{"compound": "AuPtMn2Sb2", "space_group": "R3m, #160", "method": "r2SCAN", "net spin moment [μ_B/atom]": 1.51}
{"compound": "V3NiO8", "space_group": "P1, #1", "method": "r2SCAN+U", "avg. Bader charge (Ni) [e]": 1.41, "avg. Bader charge (V) [e]": 2.31, "avg. Bader charge (O) [e]": -1.04}
{"compound": "FeYbO4", "space_group": "I41/amd, #141", "method": "HSE06", "computed minimum direct band gap [eV]": 1.87}
{"compound": "Pd6NiV2", "space_group": "Fmmm, #69", "method": "r2SCAN", "EFG Vzz (V) [×10²¹ V/m²]": 1.14, "EFG asymmetry (V)": 0.46, "absolute value of the nuclear quadrupole coupling constant of vanadium [MHz]": 1.44, "highest V NQR frequency [MHz]": 0.302, "EFG Vzz (Ni) [×10²¹ V/m²]": -3.13, "EFG asymmetry (Ni)": 0.72}